First-principles data

Task: estimate the ωB97M-V//r2SCAN+rVV10 result for MoF6 adsorbed on chlorinated monoclinic HfO2(-111) surface with 2.3 terminal and 6.9 bridging Cl atoms per nm² (surface cell area 1.31 nm²) (remark: not checked against measurements; includes the strain of a crowded layer).
Answer: molecular adsorption energy (negative if bound) -0.33 eV

Q: What does r2SCAN+rVV10 give for dicarbonyl(cyclopentadienyl)cobalt adsorbed on a full inhibitor layer of acetic acid (bound by AcOH + OH* → C2H3O2* + H2O; 3.4 per nm²) on amorphous SiO2 with 4.1 OH per nm² (1.45 nm² cell) (remark: not checked against measurements; one patch of a glass that a learned potential made; the slab has a lower form)?
A: The molecular adsorption energy (negative if bound) is -0.69 eV.

Q: What does optB88-vdW//r2SCAN+rVV10 give for AlCl3 adsorbed on a full inhibitor layer of aniline (bound by aniline → C6H6N* + ½ H2; 5.4 per nm²), less one molecule per cell, on clean Cu(111) surface (surface cell area 1.48 nm²) (remark: not checked against measurements; it binds more strongly between the inhibitors)?
A: The molecular adsorption energy (negative if bound) is -1.02 eV.

Task: estimate the r2SCAN+rVV10 result for tricarbonyl(trimethylenemethane)ruthenium adsorbed on a full inhibitor layer of octylphosphonic acid (bound by OctPO3H2 → PC8H18O3* + ½ H2; 5.7 per nm²), less one molecule per cell, on bare Ru(0001) (1.57 nm² cell) (remark: not checked against measurements; the reference layer relaxed to a lower form).
Answer: molecular adsorption energy (negative if bound) -0.58 eV

Q: What does r2SCAN+rVV10 give for WOCl4 adsorbed on a full inhibitor layer of aniline (bound by aniline + OH* → C6H6N* + H2O; 4.5 per nm²) on amorphous Al2O3 with 7.2 OH/nm² (surface cell area 1.11 nm²) (remark: not checked against measurements; one patch of a glass that a learned potential made; the slab has a lower form)?
A: The molecular adsorption energy (negative if bound) is -0.52 eV.

Task: estimate the optB88-vdW//r2SCAN+rVV10 result for Mo(CO)6 adsorbed on a full inhibitor layer of acetylacetone (enol) (bound by Hacac → C5H7O2* + ½ H2; 3.4 per nm²) on bare TiN(100) surface (surface cell area 1.78 nm²) (remark: not checked against measurements; its electronic state is in doubt).
Answer: molecular adsorption energy (negative if bound) -0.50 eV

Task: estimate the optB88-vdW//r2SCAN+rVV10 result for bis(cyclopentadienyl)dimethylhafnium adsorbed on disordered RuO2 layer on Ru(0001), with 3.8 OH per nm² (a model of ruthenium's native oxide) (1.57 nm² cell) (remark: not checked against measurements; a lower, reacted state exists; its electronic state is in doubt; one patch of a glass that a learned potential made).
Answer: molecular adsorption energy (negative if bound) -1.61 eV

Q: What does optB88-vdW//r2SCAN+rVV10 give for (diisopropylamino)silane adsorbed on a full inhibitor layer of butanethiol (bound by BuSH → C4H9S* + ½ H2; 6.1 per nm²), less one molecule per cell, on clean W(110) surface (surface cell area 1.48 nm²) (remark: not checked against measurements; the reference layer relaxed to a lower form)?
A: The molecular adsorption energy (negative if bound) is -0.69 eV.